First-principles data

We ran TPSS on zirconium germanate (Cmmm) ((010)-plane biaxial strain: -2.25%) and found that its energy relative to the unstrained cell is 25.50 meV/atom and its mean in-plane stress, positive in tension is -16.28 GPa.

When Ba₂LaO₆Ta (C2/m) ((001)-plane biaxial strain: -3%) is calculated with DFT (LDA), the energy relative to the unstrained cell is 16.54 meV/atom and the mean in-plane stress, positive in tension is -5.671 GPa.

When Ba2LiAuAs2 (P-6m2) (+1% biaxial strain in the (10-10) plane) is calculated with DFT-HSE06, the energy relative to the unstrained cell is 1.560 meV/atom and the mean in-plane stress, positive in tension is 0.896 GPa.

We ran DFT-PBEsol on magnesium boron nitride (P4/mmm) (uniaxial strain ε = -1.2% along [110]) and found that its energy relative to the unstrained cell is 0.771 meV/atom and its uniaxial stress, positive in tension is -1.890 GPa.

When L10 AuCu (P4/mmm) (uniaxial strain ε = -0.8% along [001]) is calculated with EAM (force field), the energy relative to the unstrained cell is 0.068 meV/atom and the uniaxial stress, positive in tension is -0.182 GPa.

We ran PET-MAD-S 1.6 (machine-learned potential) on cubic stannic oxide (Pa3̄) (uniaxial strain ε = -0.5% along [111]) and found that its energy relative to the unstrained cell is 0.284 meV/atom and its uniaxial stress, positive in tension is -1.615 GPa.

When hexagonal-diamond Ge (P63/mmc) (-2% uniaxial strain along [1-100]) is calculated with rSCAN, the energy relative to the unstrained cell is 3.894 meV/atom and the uniaxial stress, positive in tension is -2.709 GPa.

We ran PET-OMat-S (machine-learned potential) on GaNi₂Pd (P4/mmm) ((110)-plane biaxial strain: +1.6%, cell clamped out of plane) and found that its energy relative to the unstrained cell is 7.307 meV/atom and its mean in-plane stress, positive in tension is 5.527 GPa.

When Ca₂SSe (P4/mmm) ((001)-plane biaxial strain: -0.75%) is calculated with DFT-PBEsol, the energy relative to the unstrained cell is 1.256 meV/atom and the mean in-plane stress, positive in tension is -1.117 GPa.

When CsKPdGe2 (P-6m2) (-1% biaxial strain in the (10-10) plane) is calculated with SOGGA, the energy relative to the unstrained cell is 2.389 meV/atom and the mean in-plane stress, positive in tension is -0.918 GPa.

When Ga₂In₃P₂Sb₃ (R3m) (uniaxial strain ε = -1% along [0001]) is calculated with DFT-HSE06, the energy relative to the unstrained cell is 0.905 meV/atom and the uniaxial stress, positive in tension is -1.002 GPa.

When BSeCl (Amm2) (-1% uniaxial strain along [010]) is calculated with PET-OMAD-S+D3(BJ) (machine-learned potential) (remark: doubtful: it relaxed to a cell whose proportions differ from the given one's by over 8%), the energy relative to the unstrained cell is 0.197 meV/atom and the uniaxial stress, positive in tension is -0.239 GPa.

When Br₂ClHK₄ (P2/m) ((001)-plane biaxial strain: +2.25%, cell clamped out of plane) is calculated with PET-MAD-S 1.6 (machine-learned potential), the energy relative to the unstrained cell is 3.326 meV/atom and the mean in-plane stress, positive in tension is 0.708 GPa.

We ran DFT-PBEsol on rutile lead(IV) oxide ((100)-plane biaxial strain: +1.2%) and found that its energy relative to the unstrained cell is 1.664 meV/atom and its mean in-plane stress, positive in tension is 1.644 GPa.

We ran DFT-r2SCAN on Sr5Se4Te (Immm) (+2.4% uniaxial strain along [001]) and found that its energy relative to the unstrained cell is 3.500 meV/atom and its uniaxial stress, positive in tension is 1.447 GPa.

When GeNaSb (P6₃mc) ((0001)-plane biaxial strain: +1%) is calculated with optB88-vdW, the energy relative to the unstrained cell is 0.894 meV/atom and the mean in-plane stress, positive in tension is 0.601 GPa.